DFT results

- Zr8SiC3 [R-3m]: r2SCAN+rVV10 density of states within about 0.4 eV of the Fermi energy 0.504 states/eV per atom